DFT results

Within DD-RSH-CAM, a niobium dopant on an aluminum site in InAl3P4 (space group P-43m) (atomically ordered alloy) (remark: less sure for a partly filled d or f shell) is found to have a (+/0) defect level above the top of the valence band of 1.07 eV, a (+/0) defect level below the bottom of the conduction band of 1.48 eV, a (0/-) defect level above the top of the valence band of 2.40 eV and a (0/-) defect level below the bottom of the conduction band of 0.15 eV.